Calculated properties

Q: What does transition-state theory on RPBE with r2SCAN+rVV10's prefactor give for the Ru monomer on a monolayer of Nb strained pseudomorphically to Ta(110) (remark: not checked against measurements; the added element's arrangement is assumed)?
A: The rate per path of hopping in the easiest direction (25 °C) is 5100 s⁻¹, the rate per path of hopping in the easiest direction (100 °C) is 260000 s⁻¹, the rate per path of hopping in the easiest direction (250 °C) is 2.2e+07 s⁻¹ and the rate per path of hopping in the easiest direction (400 °C) is 2.6e+08 s⁻¹.

Q: What does scalar-relativistic ωB97M-V give for the Ag–Sn pair (neutral atoms, isolated) (lowest electronic state found, head-on collision, by centre-of-mass energy) (remark: not checked against measurements)?
A: The distance of closest approach (at 1 eV) is 2.044 Å, the distance of closest approach (at 3 eV) is 1.930 Å, the distance of closest approach (at 10 eV) is 1.729 Å, the distance of closest approach (at 30 eV) is 1.498 Å, the distance of closest approach (at 100 eV) is 1.229 Å and the distance of closest approach (at 300 eV) is 0.973 Å.

Task: estimate the r2SCAN result for an O atom (bonded to 2 Ga and 1 Zn; 3.13 Å from the defect) at an O vacancy (charge +2; the missing O was bonded to 1 In, 1 Ga and 1 Zn; nearest metals In at 2.3 Å, Zn at 2.4 Å, Ga at 2.7 Å, Zn at 2.9 Å and Zn at 3.5 Å) in amorphous InGaZnO4 with a low mass density of 4.75 g cm⁻³ (remark: not checked against measurements; a learned potential made the glass; includes a lasting rearrangement of the glass; without the cell's charged background, about 0.2 eV higher per unit of positive charge; with the core hole its sign may differ).
Answer: initial-state O 1s binding-energy shift (relative to its element's mean in the defect-free film) -0.32 eV and initial-state O 1s binding-energy shift (relative to the same atom without the defect) 0.26 eV

Task: estimate the RPBE//r2SCAN+rVV10 result for the etch step (*O)SiF3 + HF(g) → *OH + SiF4(g) (HF breaking the last Si-O back bond; once the site has reacted with 2 HF) on amorphous SiO2 with an OH coverage of 4.1 nm⁻² (at a site where one Si atom starts bonded to F at 1.56, F at 1.57, F at 1.57, O at 1.60 Å, 1.45 nm² cell) (remark: not checked against measurements; a better way to the gas may need less; one patch of a glass that a learned potential made; one site of one small amorphous model; the surface is metastable, as it has a lower form).
Answer: desorption energy of the gaseous product -0.04 eV

Task: estimate the transition-state theory on r2SCAN+rVV10 result for the reaction Hf(NMe2)4 → C8H23HfN4* + H* (by C-H scission, with the H going to the surface's O; Hf(NMe2)4 = tetrakis(dimethylamido)hafnium) on Mo(110), with half a layer of O in threefold hollows (2×1) (1.12 nm² cell, gas at 10 Pa) (remark: this method missed its lab check on sticking probabilities; crowded by its periodic images; other bonds change too; the adsorbed molecule has a nearly broken bond; with estimated vibrations).
Answer: log10 of the prefactor of the reaction from the adsorbed state in s⁻¹ (250 °C) 12.6 and log10 of the rate constant of the reaction from the adsorbed state in s⁻¹ (250 °C) -0.7

Task: estimate the r2SCAN on HSE06 geometries result for nitrogen in an interstitial position in diamond cubic Si (space group Fd-3m, no. 227) (charge 0, spin 1/2, about Cs symmetry, nucleus: N with 3 Si at 1.73 to 1.78 Å, part of the defect, 1.73 Å from the atom with the most spin).
Answer: quadrupole coupling eQVzz/h of ¹⁴N -2.39 MHz and net spin on the atom (in its Voronoi cell) 0.022 electrons

Task: estimate the r2SCAN ΔSCF on r2SCAN+rVV10 geometries result for an O atom (in C12H15HfO; bonded to H and Hf, and to Hf of the surface; donating an H bond to O) of the adsorbed product of the step O-Hf(MeCp)2(OMe)* + H2O → O-Hf(MeCp)2(OH)* + MeOH (earlier: Hf(MeCp)2Me(OMe) binds at O-H and loses Me as CH4) on HfO2(-111) (monoclinic, hydroxylated, 2.3 terminal OH nm⁻² + 2.3 bridging OH nm⁻²) (coverage 0.76 per nm²) (remark: its lab check passed, but had no case like this; the product may have lower forms).
Answer: core-level O 1s binding energy (from the vacuum level of the adsorbate-free surface, calibrated to one measured line) 536.95 eV, core-level O 1s binding-energy shift (relative to the substrate's own line) 1.74 eV, initial-state part of the O 1s shift (relative to the substrate's own line) 0.93 eV and final-state (screening) part of the O 1s shift (relative to the substrate's own line) 0.81 eV

Q: What does ωB97M-V/SMD//B3LYP-D4 with no outer waters give for the conversion of [Hf(C2H3O2)(OH)3(H2O)2] to [Hf(C2H3O2)2(OH)2(H2O)2] in water with uptake of C2H4O2 and release of H2O (ligand, in any protonation state: acetate) (remark: not checked against measurements, and ωB97M-V/SMD's mean absolute error on binding constants is 8.1 log units)?
A: The log10 of the equilibrium constant at 25 °C is 2.7 and the standard Gibbs energy of reaction at 25 °C is -15.7 kJ/mol.

Q: What does DD-PBE0 on r2SCAN+rVV10 geometries give for Ruddlesden-Popper Sr2TiO4 with 1 Ca for Sr in 4 formula units (stress-free, space group Cm) (remark: not checked against measurements)?
A: The computed band gap is 3.80 eV.

Task: estimate the RPBE result for a native aluminum interstitial in Al3Lu (space group Pm-3m, no. 221) (remark: not checked against measurements).
Answer: effective formation energy (stoichiometric crystal at 300 °C) 1.63 eV

Q: What does PBE0-D3(BJ)//ωB97X-D3(BJ) give for the gas-phase dissociative ionization e⁻ + TiCl2(NMe2)2 → TiCl(NMe2)2⁺ + Cl + 2 e⁻ (remark: not checked against measurements)?
A: The thermochemical threshold energy at 0 K is 10.98 eV.

Task: estimate the CCSD(T)//ωB97X-D3(BJ) result for the gas-phase dissociation As(SiMe3)Cl2 → AsCl2 + SiMe3 (remark: not checked against measurements).
Answer: bond dissociation energy at 0 K 2.76 eV

Task: estimate the LDA result for a 4-layer stack of H-MoTe2 in AbA BaB AbA BaB stacking (sites lettered from the bottom, anions in capitals) (remark: not checked against measurements).
Answer: valence band maximum relative to the vacuum above -4.976 eV and conduction band minimum relative to the vacuum above -4.244 eV

Q: What does HSE06 give for YAu2Si2 (space group I4/mmm) (remark: not checked against measurements)?
A: The product ρλ of resistivity and mean free path (constant mean free path, along a) is 18.8 ×10⁻¹⁶ Ω m², the product ρλ of resistivity and mean free path (constant mean free path, along c) is 16.7 ×10⁻¹⁶ Ω m² and the product ρλ of resistivity and mean free path (constant mean free path, averaged over directions) is 18.0 ×10⁻¹⁶ Ω m².

Task: estimate the scalar-relativistic r2SCAN result for the Mg–Sr pair (neutral atoms, isolated) (lowest electronic state found, spin-unrestricted).
Answer: expectation value of S² (0.5 Å apart) 0.00, expectation value of S² (0.6 Å apart) 2.00, expectation value of S² (0.7 Å apart) 1.00, expectation value of S² (0.8 Å apart) 1.00, expectation value of S² (0.9 Å apart) 1.00 and expectation value of S² (1 Å apart) 1.00

Q: What does r2SCAN give for an O vacancy with 2 neighboring O replaced by 2 N, near the a-HfO2/a-In2O3 interface (1.3 Å into the amorphous In2O3 from interface 1) (remark: one site in one model; shallow levels aren't counted; a nearby site is lower; a lower state of another sort isn't counted)?
A: The stable charge with the Fermi level at the VBM of amorphous In2O3 is 4 e and the stable charge with the Fermi level at the CBM of amorphous In2O3 is 2 e.

Q: What does LDA give for Mg-doped wurtzite AlN with 18.8% cation substitution and compensating N vacancies on 6.25% of N sites (stress-free, one quasi-random Al39Mg9N45 cell, single domain) (remark: the same calculation in r2SCAN+rVV10 missed its lab check)?
A: The piezoelectric constant d33 is 12.9 pm/V, the piezoelectric constant d31 is -4.6 pm/V, the piezoelectric constant d15 is -3.9 pm/V and the piezoelectric constant d33,f of a clamped film (along c) is 8.80 pm/V.

Task: estimate the HSE06 on r2SCAN geometries result for an H atom (neighbours In at 1.81 Å (which has 5 O), In at 2.29 Å (5 O), In at 2.42 Å (5 O); nearest O at 2.44 and 2.63 Å) at interstitial H (charge -1; as H on metal; nearest metals In at 1.8 Å, In at 2.3 Å, In at 2.4 Å, Zn at 2.7 Å and In at 3.4 Å) in a-In–Ga–Zn–O with cation ratio In:Ga:Zn = 5:1:3 (remark: such values missed their lab check, which had only other elements; a learned potential made the glass; usually not the lowest form at this charge; includes a lasting rearrangement of the glass).
Answer: quadrupole coupling C_Q of ²H 0.049 MHz and field-gradient asymmetry η 0.36

Q: What does scalar-relativistic r2SCAN give for the K–Nb pair (neutral atoms, isolated) (lowest electronic state found)?
A: The highest occupied orbital energy (0.25 Å apart) is -5.08 eV, the highest occupied orbital energy (0.3 Å apart) is -5.05 eV, the highest occupied orbital energy (0.35 Å apart) is -5.29 eV, the highest occupied orbital energy (0.4 Å apart) is -4.06 eV, the highest occupied orbital energy (0.45 Å apart) is -4.10 eV and the highest occupied orbital energy (0.5 Å apart) is -4.49 eV.

Q: What does r2SCAN-D4//ωB97X-D3(BJ) give for gaseous FeOBr2⁻ (sextet, anion of: dibromooxoiron) (remark: the quartet is spin-contaminated, so the true gap may differ much)?
A: The electronic energy of the quartet relative to the sextet is 0.51 eV.

Task: estimate the PBEsol on r2SCAN geometries result for an W atom dissolved interstitially in amorphous WSi2 (relaxed from the largest voids, mean over sites) (remark: not checked against measurements; a learned potential made the glass; the glass settled further at some sites).
Answer: solution energy (against bulk W) 0.04 eV

Task: estimate the RPBE result for TaN (space group P-6m2) (WC-type structure, in shear on (11-22) along [-1-123], other stresses relaxed).
Answer: true shear stress (at 1.4% shear strain) 3.81 GPa, true shear stress (at 3.5% shear strain) 9.69 GPa, true shear stress (at 7% shear strain) 19.8 GPa, true shear stress (at 10.5% shear strain) 30.2 GPa, true shear stress (at 14% shear strain) 40.3 GPa and true shear stress (at 17.5% shear strain) 50.0 GPa

Task: estimate the HSE06 result for substitutional P on the Se site in freestanding GaSe monolayer (remark: not checked against measurements).
Answer: formation energy when neutral (from black P and solid Se) 1.86 eV

Task: estimate the PBEsol result for Mo65Al35 with an amorphous structure (melt-quenched) (remark: a learned potential made the glass).
Answer: typical distance from Al to the nearest Al 2.63 Å, typical distance from Al to the nearest Mo 2.61 Å and typical distance from Mo to the nearest Mo 2.54 Å